Crystal; Symmetry; System; Method; Remark; Result
Ca1 Si1 Sr1; F-43m; -; GGA-PBEsol; without LO-TO splitting; top optical phonon 200 cm-1
Y2CoPtB; P4/mmm; +3% biaxial strain in the (110) plane; GGA-PBEsol; without LO-TO splitting; top optical phonon 662 cm-1
MgCdZn2S4; I-42m; -1.5% uniaxial strain along [110]; r²SCAN; -; volume 21.6 Å³/atom
Se3 Sn2; C2/m; -; HSE06+D3(BJ); -; volume 24.5 Å³/atom